Calculated properties

Compound & Space group & System & Theory & Remark & Result \\
\hline
InSb (F-43m) with Sn replacing 1.56% of the In atoms (2.3×10²⁰ cm⁻³) & - & periodic doping, neutral charge state, lattice vectors held at pristine r2SCAN+rVV10 values, SOC off & LAK on r²SCAN geometries & not checked against measurements & carrier group velocity at the Fermi surface divided by that of the pristine host band, corrected for the array's zone folding 1; Fermi-surface spectral weight of the unfolded band 96 %; Sn contribution to the band at the Fermi level 3.0 %; projected weight of the undoped band on the atom to be replaced, at the Fermi surface 0.8 % \\
Ti$_{2}$N & P4$_{2}$/mnm, no. 136 & sulfur trapped by the titanium vacancy, S coordination: 5 Ti + 4 N, incl. E$_{f}$(V_Ti) vs. elemental Ti, S source: H$_{2}$S, H$_{2}$ released & PBEsol on rescaled r²SCAN geometries & not checked against measurements & dissolution energy neglecting zero-point vibrations 2.58 eV; ZPE-corrected solution energy (ZPE from r2SCAN) 2.51 eV \\
bare Cu(110) surface & - & band of the antisymmetric Si-C stretch of CH3 bonded to Si (mixed with the rock of CH3 bonded to Si; one mode per cell) at the reacting site after the step SiMe3(NMe2) → SiMe3* + NMe2*, 1.1 nm² surface cell & rev-vdW-DF2 & the product may have lower forms & average interatomic distance in the bonds that stretch 1.900 Å \\
reaction Zr(CH3O)(MeCp)2(CH3)* → Zr(CH3O)(MeCp)(CH3)* + (MeCp)* on Si-terminated ZrSi2(021) (axes c < a < b) & - & - & rev-vdW-DF2 & this method puts whole depositions too far uphill & reaction energy E$_{rxn}$, non-interacting separate adsorbates -0.73 eV \\
hafnon (HfSiO$_{4}$) & - & substitutional B on the Si site next to an O vacancy defect (BSi–VO), charge +1, atom: B with 3 O at 1.38 to 1.39 Å, part of the defect & HSE06 ΔSCF on r²SCAN geometries & such values missed their lab check, which had only other elements & B 1s core-level binding energy shift relative to substitutional B on the Si site in charge state -1 0.66 eV \\
amorphous WO3 & - & reaction W-O + H2O → W-OH + H-O of one molecule with one W-O bond, at one 1.84 Å bond picked for a low product, with the attacked W bonded to 4 O, and the leaving O to 2 W at an angle of 122° to the bond, at the transition state & r²SCAN+rVV10 & a learned potential made the glass; other bonds change too; its cells are open ones, with large voids & Bader charge on the attacked W atom 2.94 e; net atomic charge of the leaving O from Bader analysis -1.18 e; q$_{Bader}$(O of the molecule) -1.20 e; Bader charge q(H) of the transferred atom 0.66 e \\
MgF$_{2}$(110) & - & ligand transfer F* + SiCl3(CH3) → Cl* + SiFCl2(CH3), which hands Cl to a top Mg atom (originally bonded to 5 F), 1.58 nm² supercell & transition-state theory on rev-vdW-DF2//r²SCAN+rVV10 & r2SCAN+rVV10 missed its lab check on barriers & log10(rate/s⁻¹) per free site, from the gas at 1 Torr and 150 °C -0.8; log10(rate/s⁻¹) per free site, from the gas at 1 Torr and 250 °C -0.6; log10(rate/s⁻¹) per free site, from the gas at 1 Torr and 350 °C -0.4; log10 of the surface reaction rate constant in s⁻¹ at 150 °C, from the adsorbed state 2.4; log10 of the surface reaction rate constant in s⁻¹ at 250 °C, from the adsorbed state 4.2; log10 of the surface reaction rate constant in s⁻¹ at 350 °C, from the adsorbed state 5.4 \\
aqueous conversion of [Cd(C2H7NO)2(H2O)2]²⁺ (octahedral, singlet, ligand bound by 2 alcohol OH and 2 amine N, protonated at coordinated alcohol O ×2) to [Cd(C2H7NO)2(H2O)3]²⁺ (octahedral, singlet, ligand bound by 1 alcohol OH and 2 amine N, protonated at alcohol O and coordinated alcohol O) & - & balanced by liquid water; ligand, in any protonation state: ethanolamine & ωB97M-V/SMD//B3LYP-D4 with 12 explicit outer waters and a learned potential's vibrations & not checked against measurements; unsure by about 10 kJ/mol & standard Gibbs energy change (ΔG°, 25 °C) 16.0 kJ/mol \\
the second intermediate in the aqueous cleavage of the Si-Ge bond of Si(OH)3-GeH3 (a cluster model of SiGe) by water (helped by NH3) & - & 3 further explicit waters, etchant at 1 mol/L, associative path; at this point: adduct & ωB97M-V/SMD//B3LYP-D4 & - & Wiberg bond order between the central Si and the leaving Ge 0.82; IAO charge on the central Si atom 1.57 e; leaving-germanium IAO charge 0.07 e \\
bare Al(111) & - & band of the symmetric C-H stretch of CH3 bonded to Si (3 modes per cell) at the reacting site after the step SiMe3(NMe2) → SiMe3* + NMe2*, 1.1 nm² cell & rev-vdW-DF2 & not checked against measurements; the product may have lower forms & infrared intensity I$_{⊥}$ (per cell, field perpendicular to the surface plane) 14 km/mol \\
reaction Al(CH3)3* → Al(CH3)2* + CH3* on Al/Ni-terminated NiAl(110) precovered with 2.4 dmap per nm² & - & 1.64 nm² cell, dmap: 1-dimethylamino-2-propoxide & harmonic transition-state theory on r²SCAN+rVV10//rev-vdW-DF2 & the same calculation in rev-vdW-DF2 missed its lab check on clean surfaces' barriers; the layer has a lower arrangement that the search missed; the saddle has no imaginary mode on a rigid slab & log10 k$_{fwd}$ (s⁻¹) at 200 °C 8.7; log10 k$_{fwd}$ (s⁻¹) at 300 °C 8.9; log10 k$_{fwd}$ (s⁻¹) at 400 °C 9.0 \\
anatase (TiO$_{2}$) & - & substitutional N on the O site (NO), total magnetic moment 0 μB for q = +1 and 1 μB for q = 0, metastable configuration at q = +1 & HISS & one charge is never the lowest (negative U); a lower electronic state was found; such values missed their lab check & photoluminescence linewidth at 0 K for recombination of a conduction-band electron with the defect in charge state +1 0.63 eV \\
one niobium atom on free-standing monolayer 1H-WS$_{2}$ with oxygen in place of one sulfur of the upper face & - & - & rev-vdW-DF2 on r²SCAN+rVV10 geometries & the same calculation in r2SCAN+rVV10 missed its lab check & transition-state energy for penetration relative to the free atom 0.03 eV; relative energy of the pass-through transition state (zero: adatom on pristine sheet) 2.44 eV \\
LiF(100) & - & ligand transfer F* + Ga(CH3)3 → CH3* + GaF(CH3)2, which hands CH3 to a top Li atom (originally bonded to 5 F), 1.18 nm² supercell & r²SCAN+rVV10 & the ligand ends on another atom & ΔE$_{ZPE}$ for the reaction, from isolated reactants to isolated products -0.04 eV \\
a-InZnO (In:Zn = 5:1) & - & In atom (bonded to 5 O; to 6 O without the defect; 2.29 Å from the defect) at an O vacancy (charge +2; the missing O was bonded to 3 In; nearest metals In at 2.3 Å, In at 2.4 Å, In at 2.4 Å, In at 3.2 Å and In at 3.5 Å) & HSE06 on r²SCAN geometries & such values missed their lab check, which had only other elements; a learned potential made the glass & ¹¹⁵In quadrupolar coupling constant C_Q 325 MHz \\
gaseous ZnCl(O2CH) & - & name: chloro(formato)zinc & binary-encounter-Bethe (BEB) theory on G0W0 levels//ωB97X-D3(BJ) & not checked against measurements & electron collisional ionisation rate coefficient in a Maxwellian plasma with kT_e = 2 eV 1.4e-16 m³/s; electron collisional ionisation rate coefficient in a Maxwellian plasma with kT_e = 3 eV 1.4e-15 m³/s; electron collisional ionisation rate coefficient in a Maxwellian plasma with kT_e = 5 eV 1.1e-14 m³/s; electron collisional ionisation rate coefficient in a Maxwellian plasma with kT_e = 10 eV 6.2e-14 m³/s \\